DFT results

1. lithium beryllium phosphide (LiBe4P3) (R-3m), (0001) facet: r2SCAN meta-GGA (remark: may be polar) surface energy 1.17 J/m2
2. strontium rhenium oxide (Sr2ReO4) (P4/n), (101) facet: r2SCAN meta-GGA surface energy 0.78 J/m2
3. MgBe2(CN2)3 (P-3c1), (10-10) facet: r2SCAN meta-GGA surface energy 0.25 J/m2
4. copper zinc gallium sulfide (CuZnGaS3) (P21), (101) facet: r2SCAN meta-GGA surface energy 0.39 J/m2
5. Mg19SbC2ON7S2 (P63/mmc), (10-11) facet: r2SCAN meta-GGA (remark: may be polar) surface energy 1.24 J/m2
6. CoGe (P21/c), (100) surface: r2SCAN meta-GGA surface energy 1.02 J/m2
7. K4PbO3(O2) (P-1), (011) surface: r2SCAN meta-GGA surface energy 0.36 J/m2
8. Mn3IrAl intermetallic (P212121), (011) facet: r2SCAN meta-GGA surface energy 1.91 J/m2
9. V4Rh (C2/m), (010) surface: r2SCAN meta-GGA surface energy 2.81 J/m2
10. Co3MoN4 (Pmn21), (010) surface: r2SCAN meta-GGA surface energy 1.04 J/m2
11. lanthanum hafnium oxide (La2HfO5) (C2/c), (311) facet: r2SCAN meta-GGA surface energy 1.05 J/m2
12. ScAsO4 (I41md), (110) facet: r2SCAN meta-GGA surface energy 0.46 J/m2
13. vanadium manganese carbide (VMn3C) (Pm-3m), (100) facet: r2SCAN meta-GGA surface energy 1.75 J/m2
14. α-GaGeTe, (0001) facet: r²SCAN+D4 surface energy 0.11 J/m2
15. Cs4Pt(N3)2 (I-42d), (321) surface: r²SCAN+rVV10 surface energy 0.28 J/m2
16. rhombohedral CsGeBr3 (R3m), (21-31) facet: r²SCAN+rVV10 surface energy 0.20 J/m2
17. Fe3Ni24Ge4Sb (Pm-3m), (110) facet: r2SCAN meta-GGA surface energy 2.12 J/m2
18. MgMnNi4 intermetallic (F-43m), (211) facet: r2SCAN meta-GGA surface energy 1.99 J/m2
19. Fe2CoCu intermetallic (P4/mmm), (102) facet: r2SCAN meta-GGA surface energy 2.19 J/m2
20. cobalt nickel boride (Co2NiB2) (Cmmm), (101) facet: r2SCAN meta-GGA surface energy 2.14 J/m2
21. iron zinc phosphide (FeZnP2) (P63/mmc), (10-13) facet: r2SCAN meta-GGA surface energy 0.68 J/m2
22. Zr3Ta3Si2B (P-62m), (30-31) facet: r2SCAN meta-GGA surface energy 2.55 J/m2
23. MgNi3Pd4 intermetallic (P4/mmm), (113) facet: r2SCAN meta-GGA surface energy 1.63 J/m2
24. La3Ni4 intermetallic (Cmcm), (001) facet, non-spin-polarized: r2SCAN meta-GGA surface energy 0.78 J/m2